Calculated properties

We ran rVV10 on C11H15CuCl2N2O2 [P1] (at 1 GPa) (remark: doubtful: the cell isn't fully relaxed; without LO-TO splitting) and found that its top zone-centre optical mode is 3367 cm^-1. When Y2CoCu [P4/mmm] is calculated with DFT (PBEsol) (remark: not the ground state; without LO-TO splitting), the top zone-centre optical mode is 192 cm^-1. When NbMoRuIr5 [#25] is calculated with PET-OMAD-S (machine-learned potential) (remark: without LO-TO splitting), the top zone-centre optical mode is 241 cm^-1. We ran MACE-MPA-0 (machine-learned potential) on MgScAlHfO6 [#146] (remark: without LO-TO splitting) and found that its top zone-centre optical mode is 668 cm^-1. When Hg2GaBi5 [#8] is calculated with PET-OMat-S (machine-learned potential) (remark: without LO-TO splitting), the top zone-centre optical mode is 133 cm^-1. When Nb5Mo [P-3m1] is calculated with MACE-MPA-0 (machine-learned potential) (remark: without LO-TO splitting), the top zone-centre optical mode is 225 cm^-1. When Sr2Ni2As2N [C2/m] is calculated with DFT (PBEsol) (remark: without LO-TO splitting), the top zone-centre optical mode is 763 cm^-1. When CaHfPb2O6 [#99] is calculated with DFT (PBEsol) (remark: without LO-TO splitting), the top zone-centre optical mode is 724 cm^-1. We ran SG4 on LaGa2 [#191] (+2% [1-100] uniaxial strain) (remark: without LO-TO splitting) and found that its top zone-centre optical mode is 243 cm^-1. When CsBe4Bi3 [#123] is calculated with SevenNet-0 (machine-learned potential) (remark: without LO-TO splitting), the top zone-centre optical mode is 381 cm^-1. We ran SevenNet-0 (machine-learned potential) on LuCuO3 [#221] (remark: without LO-TO splitting) and found that its top zone-centre optical mode is 784 cm^-1. We ran HSE06+D3(BJ) on CI2OS [#14] (remark: without LO-TO splitting) and found that its top zone-centre optical mode is 1847 cm^-1. When Be3Zn3Se4Te2 [#156] is calculated with PET-OMAD-S (machine-learned potential) (remark: without LO-TO splitting), the top zone-centre optical mode is 519 cm^-1. We ran MACE-MPA-0 (machine-learned potential) on La2CuIrAs2O2 [#115] (remark: without LO-TO splitting) and found that its top zone-centre optical mode is 400 cm^-1. We ran MACE-MPA-0 (machine-learned potential) on MgCd5S4Te2 [#156] (remark: without LO-TO splitting) and found that its top zone-centre optical mode is 325 cm^-1. We ran PET-OMat-S (machine-learned potential) on Hf2V2CN3 [#65] (remark: without LO-TO splitting) and found that its top zone-centre optical mode is 720 cm^-1.